Calculated properties

Calculations on neutral antisite sulfur on the lead sublattice (S_Pb) (next to 5 S and 1 Se) in Pb4S3Se (space group Fmm2, #42) (calculated in a cell of 32 atoms) with HISS yield a calculated largest eigenvalue gap in the neighborhood of the Fermi level of 0.535 eV, a calculated energy of the lowest unoccupied state relative to the highest occupied state of 0.262 eV, a net spin magnetic moment per cell of 2 Bohr magnetons and a maximum local spin moment of 0.668 Bohr magnetons. Calculations on substitutional gadolinium on the lanthanum site (Gd_La) (site 1 of 2) in cubic La2O3 (space group Ia-3, #206) (1 out of 16) with PBEsol yield a lattice parameter along the a axis of 11.24 Å, an average bond length at the dopant site (6 nearest neighbors) of 2.340 Å and a lattice volume change on a per-atom basis of -0.887 %. Calculations on a (001) surface slab of La2Ni3Si2 (thickness t ≈ 12 Å (ordered-cell indices), Pt substitution at the outermost Ni sites) with optB88-vdW yield a near-Fermi-level density of states (DOS, window half-width ≈ 0.2 eV) of 0.635 states/eV per atom. With optB86b-vdW, we obtain for substitutional cadmium on the aluminum site (Cd_Al) (site 3 of 4) in GaAl2N2As (space group P3m1, #156) (1 out of 16) a near-Fermi-level density of states (DOS, window half-width ≈ 0.4 eV) of 0.082 states/eV per atom. With HSE06, we obtain for a neutral chlorine vacancy defect (Vac_Cl) in Ba2NiTe4O10Cl2 (space group P-1, #2) (38-atom simulation cell, with respect to the elemental phases) a formation energy E_f of 3.15 eV. With SCAN+rVV10, we obtain for substitutional tin on the chromium site (Sn_Cr) in NbCrN (space group P4/nmm, #129) (1 out of 8) a near-Fermi-level density of states (DOS, window half-width ≈ 0.4 eV) of 0.413 states/eV per atom. With HSE06, we obtain for P substituting for Se in SrLaAsSe (space group R3m) (1 in 7) (remark: doubtful: it includes the strain energy of another functional's geometry) a substitutional energy of 2.96 eV. Calculations on substitutional lead on the indium site (Pb_In) in K2NaInSb2 (space group Cmce, #64) (1 out of 4) with TASK (remark: doubtful) yield a net spin magnetic moment per cell of 1 Bohr magnetons.